crystal & space group & case & method & remark & result \\
\hline
K₂Pb₂O₃ & I2₁3 & - & B1WC & - & calculated largest spacing between adjacent energy levels near the Fermi level 2.478 eV; calculated HOMO-LUMO energy gap ΔE_HL 2.478 eV \\
Cu2Pt2NiAl5 & Amm2 & - & r²SCAN & - & E_form -0.62 eV/atom \\
CsZnAs & P6̄m2 & (112̄0) surface plane, 6.3 Å thick film & HISS+SOC & - & calculated band-gap energy 1.84 eV \\
Ga₂Ti₂O₇ & P2₁/c & Al_Ga, site fraction 1/8 & r²SCAN & doubtful: the cell isn't fully relaxed & calculated largest spacing between adjacent energy levels near the Fermi level 3.756 eV; calculated HOMO-LUMO energy gap ΔE_HL 3.756 eV \\